Task: estimate the DFT-r2SCAN result for a Ga atom (bonded to 4 O at 1.80 to 1.90 Å) in non-crystalline In-Ga oxide of metal composition In:Ga = 1:1 (no defects, quench #4) (remark: such values missed their lab check; a learned potential made the glass).
Answer: ⁷¹Ga quadrupole coupling constant (C_Q) 22.6 MHz and asymmetry parameter η of the electric field gradient tensor 0.18

Q: What does DFT-r2SCAN give for a Ga atom (bonded to 4 O; 3.46 Å from the defect) at interstitial H (charge -1; as H on metal; nearest metals Zn at 1.7 Å, Zn at 1.7 Å, Ga at 2.8 Å, Zn at 3.4 Å and Ga at 3.5 Å) in amorphous InGaZnO4 (remark: such values missed their lab check; a learned potential made the glass; usually not the lowest form at this charge; includes a lasting rearrangement of the glass)?
A: The ⁷¹Ga quadrupole coupling constant (C_Q) is -17.2 MHz and the asymmetry parameter η of the electric field gradient tensor is 0.51.

Q: What does DFT-r2SCAN give for a Ga atom (bonded to 4 O at 1.81 to 1.89 Å) in a-InGaZnO (In:Ga:Zn = 3:1:2) (no defects, quench #6) (remark: such values missed their lab check; a learned potential made the glass)?
A: The ⁷¹Ga quadrupole coupling constant (C_Q) is -16.2 MHz and the asymmetry parameter η of the electric field gradient tensor is 0.72.

Q: What does HSE06 on r²SCAN geometries give for a Ga atom (bonded to 4 O; 3.28 Å from the defect) at interstitial H (charge +1; as a hydroxyl; nearest metals Ga at 2.4 Å, Ga at 2.5 Å, Ga at 2.7 Å, Ga at 3.1 Å and Ga at 3.3 Å) in amorphous Ga2O3 (remark: such values missed their lab check; a learned potential made the glass; includes a lasting rearrangement of the glass)?
A: The ⁷¹Ga quadrupole coupling constant (C_Q) is -16.9 MHz.

Task: estimate the DFT-r2SCAN result for a Ga atom (bonded to 4 O; 2.60 Å from the defect) at interstitial H (charge -1; as H on metal; nearest metals Zn at 1.7 Å, In at 2.1 Å, Zn at 2.3 Å, Ga at 2.6 Å and In at 3.2 Å) in a-InGaZnO (In:Ga:Zn = 1:1:2) (remark: such values missed their lab check; a learned potential made the glass; usually not the lowest form at this charge).
Answer: ⁷¹Ga quadrupole coupling constant (C_Q) -12.6 MHz and asymmetry parameter η of the electric field gradient tensor 0.44

Task: estimate the DFT-r2SCAN result for a Ga atom (bonded to 5 O at 1.86 to 2.04 Å) in non-crystalline In-Ga oxide of metal composition In:Ga = 2:1 (no defects, quench #2) (remark: such values missed their lab check; a learned potential made the glass).
Answer: ⁷¹Ga quadrupole coupling constant (C_Q) 8.1 MHz and asymmetry parameter η of the electric field gradient tensor 0.37

Q: What does r²SCAN with semicore states give for a Ga atom (bonded to 4 O at 1.79 to 1.86 Å) (the lower in coupling of 2 such) in a-InGaZnO (In:Ga:Zn = 1:3:2) (no defects, quench #1) (remark: such values missed their lab check; a learned potential made the glass)?
A: The ⁷¹Ga quadrupole coupling constant (C_Q) is -19.7 MHz.

Q: What does DFT-r2SCAN give for a Ga atom (bonded to 4 O; 3.76 Å from the defect) at an O vacancy (charge +2; the missing O was bonded to 1 In and 2 Ga; nearest metals In at 1.9 Å, Ga at 2.0 Å, Ga at 2.1 Å, In at 3.3 Å and In at 3.4 Å) in non-crystalline In-Ga oxide of metal composition In:Ga = 1:2 (remark: such values missed their lab check; a learned potential made the glass; includes a lasting rearrangement of the glass)?
A: The ⁷¹Ga quadrupole coupling constant (C_Q) is -19.9 MHz and the asymmetry parameter η of the electric field gradient tensor is 0.57.

Task: estimate the LAK on r²SCAN geometries result for a Ga atom (with a share of the trapped electrons; neighbours O at 1.87, 1.91 and 1.92 Å; nearest metal In at 2.67 Å; 1.65 Å from the defect) at an O vacancy (charge 0; the missing O was bonded to 1 In and 1 Ga; nearest metals Ga at 1.6 Å, In at 1.7 Å, Ga at 2.8 Å, Zn at 3.0 Å and Ga at 3.7 Å) in a-InGaZnO (In:Ga:Zn = 1:4:1) (remark: such values missed their lab check; a learned potential made the glass).
Answer: ⁷¹Ga quadrupole coupling constant (C_Q) -18.4 MHz and asymmetry parameter η of the electric field gradient tensor 0.56

Task: estimate the LAK on r²SCAN geometries result for a Ga atom (with a share of the trapped electrons; neighbours O at 1.86, 1.94 and 1.95 Å; nearest metal Ga at 2.53 Å; 1.42 Å from the defect) at an O vacancy holding one H (charge -1; as H on metal; the missing O was bonded to 3 Ga; nearest metals Ga at 1.4 Å, Ga at 1.6 Å, Ga at 2.2 Å, Ga at 3.4 Å and Zn at 3.4 Å) in non-crystalline Ga-Zn oxide of metal composition Ga:Zn = 2:1 (remark: such values missed their lab check; a learned potential made the glass; metals trap two of the electrons, and in HSE06 such forms are almost never as stable as charge +1).
Answer: ⁷¹Ga quadrupole coupling constant (C_Q) -25.3 MHz and asymmetry parameter η of the electric field gradient tensor 0.58

Q: What does DFT-r2SCAN give for a Ga atom (bonded to 5 O at 1.84 to 2.14 Å) in a-InGaZnO (In:Ga:Zn = 1:2:1) (no defects, quench #1) (remark: such values missed their lab check; a learned potential made the glass)?
A: The ⁷¹Ga quadrupole coupling constant (C_Q) is 15.0 MHz and the asymmetry parameter η of the electric field gradient tensor is 0.58.

Q: What does LAK on r²SCAN geometries give for a Ga atom (bonded to 4 O; 3.99 Å from the defect) at an O vacancy holding one H (charge +1; as H on metal; the missing O was bonded to 2 In, 1 Ga and 1 Zn; nearest metals Ga at 1.8 Å, In at 2.1 Å, Zn at 2.5 Å, In at 2.5 Å and In at 3.6 Å) in amorphous In-Ga-Zn oxide (In:Ga:Zn = 2:3:1) (remark: such values missed their lab check; a learned potential made the glass)?
A: The ⁷¹Ga quadrupole coupling constant (C_Q) is -19.7 MHz.

Q: What does LAK on r²SCAN geometries give for a Ga atom (bonded to 4 O; 3.17 Å from the defect) at interstitial H (charge +1; as a hydroxyl; nearest metals Ga at 2.4 Å, Zn at 2.4 Å, Ga at 2.6 Å, Ga at 3.1 Å and Ga at 3.2 Å) in non-crystalline Ga-Zn oxide of metal composition Ga:Zn = 5:1 (remark: such values missed their lab check; a learned potential made the glass)?
A: The ⁷¹Ga quadrupole coupling constant (C_Q) is -23.1 MHz.